Q: What does DFT-PBEsol give for Zn2HgSeTe2 (I-4m2)?
A: The ρ is 6.567 g/cm³, the ⟨d_NN⟩ is 2.590 Å, the cell parameter a is 4.295 Å, the unit-cell parameter c is 18.24 Å and the ⟨d⟩ from the Zn site to its 4 NNs is 2.562 Å.

Q: What does DFT-PBEsol give for rhombohedral ScGaAl2N4 (R3m)?
A: The ρ is 5.020 g/cm³, the ⟨d_NN⟩ is 2.082 Å, the cell parameter a is 2.980 Å, the unit-cell parameter c is 29.00 Å and the ⟨d⟩ from the Ga site to its 6 NNs is 2.109 Å.